- HfTi2Se4 (C2/m): r²SCAN slope of ln(magnetic moment) vs. ln(volume) 2.97, B 63.9 GPa